Simulation summary

Formula & Space group & Method & Remark & Energy relative to the P21/m structure [meV/atom] \\
\hline
CaSnS2 & P4/mmm & RPA@r2SCAN & doubtful: it includes the strain energy of another functional's geometry & -13.99 \\